Computed values

Task: estimate the HSE06+SOC result for n-type conduction in ScSeS (P-1).
Answer: S at carrier concentration 1e+18 cm⁻³ and T = 600 K -708 uV/K, S at carrier concentration 1e+19 cm⁻³ and T = 600 K -510 uV/K, S at carrier concentration 1e+20 cm⁻³ and T = 600 K -312 uV/K and S at carrier concentration 1e+21 cm⁻³ and T = 600 K -110 uV/K

Task: estimate the HSE06+SOC result for electrons in Ba3Sb2O (Pbam).
Answer: S at carrier concentration 1e+18 cm⁻³ and T = 600 K -637 uV/K, S at carrier concentration 1e+19 cm⁻³ and T = 600 K -440 uV/K, S at carrier concentration 1e+20 cm⁻³ and T = 600 K -245 uV/K and S at carrier concentration 1e+21 cm⁻³ and T = 600 K -78 uV/K

Task: estimate the r2SCAN+SOC result for electrons in tetragonal SrSnO3 (I4/mcm).
Answer: S at carrier concentration 1e+18 cm⁻³ and T = 600 K -431 uV/K, S at carrier concentration 1e+19 cm⁻³ and T = 600 K -238 uV/K and S at carrier concentration 1e+20 cm⁻³ and T = 600 K -84 uV/K

Task: estimate the r2SCAN+SOC result for holes in Cs3TiF7 (P4/mbm).
Answer: S at carrier concentration 1e+18 cm⁻³ and T = 600 K 841 uV/K, S at carrier concentration 1e+19 cm⁻³ and T = 600 K 642 uV/K, S at carrier concentration 1e+20 cm⁻³ and T = 600 K 444 uV/K and S at carrier concentration 1e+21 cm⁻³ and T = 600 K 243 uV/K

Q: What does HSE06+SOC give for p-type transport in Sr3SiO5 (P4/ncc)?
A: The S at carrier concentration 1e+18 cm⁻³ and T = 600 K is 842 uV/K, the S at carrier concentration 1e+19 cm⁻³ and T = 600 K is 643 uV/K, the S at carrier concentration 1e+20 cm⁻³ and T = 600 K is 445 uV/K and the S at carrier concentration 1e+21 cm⁻³ and T = 600 K is 247 uV/K.

Task: estimate the r2SCAN+SOC result for p-type transport in YP7 (P21/c) (remark: The undoped crystal's own electrons and holes change the coefficient by 10 μV/K or more up to 10¹⁸ per cm³ at 600 K and up to 10¹⁹ at 900 K, and the second set's often at heavier doping and lower temperature too. Those values, of which some even have their sign reversed, hang on the gap, and on giving electrons and holes the same relaxation time. r2SCAN usually makes a gap too narrow. HSE06 gives these bands a gap of 1.14 eV).
Answer: S at carrier concentration 1e+18 cm⁻³ and T = 600 K 631 uV/K, S at carrier concentration 1e+19 cm⁻³ and T = 600 K 465 uV/K, S at carrier concentration 1e+20 cm⁻³ and T = 600 K 269 uV/K and S at carrier concentration 1e+21 cm⁻³ and T = 600 K 91 uV/K

Task: estimate the r2SCAN+SOC result for electrons in CaAg6F8 (R-3) (remark: The undoped crystal's own electrons and holes change the coefficient by 10 μV/K or more up to 10¹⁸ per cm³ at 900 K, and the second set's often at heavier doping and lower temperature too. Those values hang on the gap, and on giving electrons and holes the same relaxation time. r2SCAN usually makes a gap too narrow. HSE06 gives these bands a gap of 2.36 eV).
Answer: S at carrier concentration 1e+18 cm⁻³ and T = 600 K -504 uV/K, S at carrier concentration 1e+19 cm⁻³ and T = 600 K -309 uV/K and S at carrier concentration 1e+20 cm⁻³ and T = 600 K -132 uV/K

Task: estimate the HSE06+SOC result for p-type transport in ZnSrO2 (Pnma).
Answer: S at carrier concentration 1e+18 cm⁻³ and T = 600 K 758 uV/K, S at carrier concentration 1e+19 cm⁻³ and T = 600 K 559 uV/K, S at carrier concentration 1e+20 cm⁻³ and T = 600 K 361 uV/K and S at carrier concentration 1e+21 cm⁻³ and T = 600 K 168 uV/K